Simulation summary

crystal  symmetry  system  theory  remark  surface formation energy [J/m2]
Fe4CoAl5  P4/mmm  (105) surface  r2SCAN  -  2.07
scheelite-type scandium orthovanadate  -  (101) slab  r2SCAN  -  0.93
Ba2SnTe3  Pnma, No. 62  (101) slab  r2SCAN+rVV10  perhaps lowered by a distortion  0.43
Pd5InAs  P4/mmm  (113) surface  PBEsol  -  1.53
G-phase Zr6Ni7Al16  -  (110) slab, without spin polarization  r2SCAN  -  1.92
Ba2CdAs2  Cmc21, No. 36  (021) slab  r2SCAN  -  0.61
ordered Sc4.5In1.5N  P4/mmm, No. 123  (201) slab  r2SCAN+rVV10  -  1.67
Y3Sc2Ge3  P63/mcm  (10-10) surface  r2SCAN  -  1.29
TiRe  Pm-3m  (111) surface  r2SCAN  -  3.07
BaCu2O2  I41/amd, No. 141  (110) slab  r2SCAN  -  0.80
perovskite calcium manganese oxide  Pnma, No. 62  (001) slab  r2SCAN+U  -  1.40
Zr3AlN  Cmcm, No. 63  (010) slab  r2SCAN  -  2.05
Ag2ZnSnSeS3  Cm, No. 8  (001) slab  r2SCAN  -  0.36
CdGaF5  C2/c, No. 15  (110) slab  r2SCAN  perhaps lowered by a distortion  0.54
C8O4Se2  Pnnm, No. 58  (021) slab  r2SCAN+rVV10  -  0.20
NbNi3  Pmmn, No. 59  (001) slab, without spin polarization  r2SCAN+rVV10  -  2.70